Calculated properties

Formula & Space group & Case & Theory & Remark & Result & observed \\
\hline
Ti$_{3}$ZrO$_{8}$ & C222, No. 21 & +1.5% biaxial strain in the (010) plane & GFN1-xTB (tight binding) & - & atomic volume 11 Å³ per atom & - \\
B$_{3}$NPAs & P3m1, No. 156 & - & LDA & - & formation energy per atom -0.1 eV per atom & - \\
MgO & R-3m, No. 166 & - & r²SCAN & - & calculated energy band gap 4.9 eV & MgO (Fm-3m): band gap = 7.6 eV \\
Sc3GaN4 & Pm-3m & - & HSE06 & - & calculated smallest direct gap 0.473 eV & - \\
MgPb3 & Pm-3m & on the lattice of MgIn3 & PBEsol & doubtful & Fermi velocity averaged over the Fermi surface 7.941 10⁵ m/s & - \\
AlGa$_{2}$N$_{2}$Sb & P3m1, No. 156 & - & PBEsol & - & atomic volume 16 Å³ per atom & - \\
CrMnO4 & Cmmm & +2.4% uniaxial strain along [001] & PBE & - & density of electronic states g(E) within roughly 0.2 eV on either side of the Fermi level 0.286 states/eV per atom; electron spin polarization in an energy window around E$_{F}$ -78.64 %; maximum site-projected spin moment 2.517 Bohr magnetons; strain energy 5.717 meV per atom; uniaxial normal stress (compression negative) 8.270 GPa & - \\
Al & Fm-3m & - & r²SCAN & - & shear sound speed (polycrystalline) 4.082 km s⁻¹; Debye temperature Θ$_{D}$ from the average sound velocity 540.1 K & transverse speed of sound = 3.04 km/s (approximate), Debye temperature = 398 K (representative value) \\
ReTiS$_{2}$Te$_{2}$ & P-6m2, No. 187 & - & PBE+D3(BJ) & - & atomic volume 21 Å³ per atom & - \\
BaSc2ZrO6 & P4/mmm & - & PBEsol & - & calculated energy band gap 1.3 eV & - \\
CoPtSi4 & P4/mmm & - & PET-OMat-S (machine-learned potential) & - & bulk modulus B 151 GPa & - \\
Al$_{2}$Ni$_{2}$Co & Imm2, No. 44 & - & r²SCAN & doubtful: it includes the strain energy of another functional's geometry & formation energy per atom -0.2 eV per atom & - \\
4H-SiC & - & +3.6% biaxial strain in the (0001) plane & PBE & - & calculated smallest direct gap 3.158 eV & unstrained SiC (cubic, F-43m): smallest direct gap = 6.0 eV (300 K) \\
cubic PbCsCl$_{3}$ & - & +0.8% biaxial strain in the (001) plane & PBE & - & calculated smallest direct gap 2.223 eV & - \\
Sn3Ge3N8 & Imm2 & - & PBEsol & - & atomic volume 12 Å³ per atom & - \\
PtTe$_{2}$ & P-3m1, No. 164 & - & LDA & - & total DOS at the Fermi energy 0.445 states/eV per atom & - \\